Calculated properties

Crystal & Space group & Method & Remark & E − E(P-6m2) [meV atom⁻¹] \\
\hline
CaAuAs & P-62m & LDA (VWN) & doubtful: it includes the strain energy of another functional's geometry & -6.49 \\
hexagonal SrAgAs & P6$_{3}$/mmc & LDA & doubtful: it includes the strain energy of another functional's geometry & -44.72 \\
HfZrN2 & R-3m & LDA & doubtful: it includes the strain energy of another functional's geometry & -45.90 \\
monoclinic ScAuGa & C2/m & TM & doubtful: it includes the strain energy of another functional's geometry & 17.30 \\
rhombohedral SrAuBi & R3m & HSE06 & doubtful: it includes the strain energy of another functional's geometry & 5.74 \\
RbKHgSb & P63mc & HSE06 & doubtful: it includes the strain energy of another functional's geometry & 1.01 \\
NiAs-type ZrTe & P63/mmc & RPA@r2SCAN & - & 74.08 \\
BaAuSn & Pnma & HSE06 & doubtful: it includes the strain energy of another functional's geometry & 22.53 \\